Calculated properties

- NiSi in Pnma, #62, V_Si–I complex, I next to 6 Ni and 3 Si: DFT (r2SCAN) shortest iodine-nickel distance 2.40 Å, shortest iodine-silicon distance 2.88 Å, off-centre distance of iodine from the closest ideal silicon site (vacated) 0.10 Å